| Formula | Space group | System | Method | Remark | γ_surf [J/m^2] |
|---|---|---|---|---|---|
| hexagonal ordered Hf0.5Ti0.5N(11-20) surface | P63/mmc | 6.1 Å film | HSE06 hybrid DFT | doubtful: it includes the strain energy of another functional's geometry | 2.68 |
| scheelite-type RbO4I(001) surface | - | 9.7 Å film | DFT (PBEsol) | - | 0.14 |